DFT results

We ran rev-vdW-DF2 on r²SCAN+rVV10 geometries on the reaction B-N + H2 → B-H + H-N of one molecule with one B-N bond in a-SiBCN containing 8 at.% H (Si₂₈B₂₄N₅₄C₈H₁₀ cell) (at one 1.4 Å bond picked as typical, with the attacked B bonded to 2 N and 1 C, and the leaving N to 1 H, 1 B and 1 Si at angles of 120° and 123° to the bond) (remark: not checked against measurements; the glass is a bond-switching model; this glass's gap and easiest reactions may be those of defects) and found that its energy of the molecule beside the bond before it reacts (relative to the free gas and the empty glass) is -0.14 eV. When the reaction Si-O + CH3OH → Si-OCH3 + H-O of one molecule with one Si-O bond in SiO₂ with an amorphous structure (local geometry of one site selected for a low transition state: Si–O 1.63 Å, Si–O–Si 125°, 4 O nearest neighbours at the attacked Si, 2 Si at the leaving O) is calculated with r²SCAN+rVV10 (remark: not checked against measurements; a learned potential made the glass), the energy of the molecule beside the bond before it reacts (relative to the free gas and the empty glass) is -0.24 eV. When the reaction La-O + NH3 → La-NH2 + H-O of one molecule with one La-O bond in LaAlO₃ with an amorphous structure (a single bond of length 2.79 Å selected for low TS energy, target La bound to 6 O, departing O bound to 4 La at 87°, 127° and 130° from the bond) is calculated with r²SCAN on r²SCAN+rVV10 geometries (remark: not checked against measurements; a learned potential made the glass; other bonds change too; the search is unsure in glasses with a metal), the energy of the molecule beside the bond before it reacts (relative to the free gas and the empty glass) is -0.61 eV. When the reaction Si-O + H2 → Si-H + H-O of one molecule with one Si-O bond in amorphous fluorinated silicon oxide (SiOF) with 7 at.% fluorine (simulation cell Si₃₆F₈O₆₈) (for one 1.63 Å Si–O bond selected for low product energy, attacked Si coordinated by 4 O, leaving O by 2 Si, Si–O–Si angle 123°) is calculated with r²SCAN+rVV10 (remark: not checked against measurements; the glass is a bond-switching model), the energy of the molecule beside the bond before it reacts (relative to the free gas and the empty glass) is -0.03 eV.